## triclinic ZrSeTe (P1, triclinic)
HSE06+D3(BJ) results
remark: doubtful: it includes the strain energy of another functional's geometry
energy of formation: -1.27 eV per atom

## trigonal ordered TaPtSe2.5Te1.5 (P3m1, trigonal)
rVV10 results
energy of formation: -0.37 eV per atom

## trigonal ordered Ba1.5Ca0.5CoO4 (P-3m1, trigonal)
MS-B86bl results
remark: not the ground state; doubtful: it includes the strain energy of another functional's geometry
energy of formation: -1.95 eV per atom

## tetragonal AlCo3 (P4/mmm, tetragonal)
RPA@PBEsol results
remark: doubtful: it includes the strain energy of another functional's geometry
energy of formation: -0.16 eV per atom

## NbVNi12In2 (I4/mmm)
GGA-PBEsol results
energy of formation: -0.23 eV per atom

## tetragonal PbGe3 (I-42d, tetragonal)
GGA-PBEsol results
energy of formation: 0.16 eV per atom

## orthorhombic ZrK3NaSe2S2 (Cmm2, orthorhombic)
GGA-PBEsol results
energy of formation: -1.18 eV per atom

## Sc5Hf3N8 (R-3m)
N12 results
remark: doubtful: it includes the strain energy of another functional's geometry
energy of formation: -1.81 eV per atom